We ran r²SCAN+rVV10 shifted to the HSE06 gap on CuSb₆O₈(SO₄)₂ (P-1) and found that its refractive index at 589 nm for light polarized at 42° to b is 1.97, its refractive index (589 nm, 42° from c) is 2.04 and its index of refraction at 589 nm along a principal axis tilted 43° from a is 2.11.
When KVBrCl₆ (C2) is calculated with r²SCAN+rVV10 shifted to the HSE06 gap, the index of refraction along b at a wavelength of 589 nm is 1.82, the refractive index (589 nm, 7° from c) is 1.94 and the n(589 nm) nearly ⊥ bc is 2.33.